Simulation summary

* monoclinic Ba2LuBiO6 (C2/m): GGA-PBEsol energy relative to the R-3 structure -0.19 meV/atom
* orthorhombic rubidium germanium chloride (Amm2): PET-MAD-S 1.6 (machine-learned potential) energy relative to the R-3 structure -9.84 meV/atom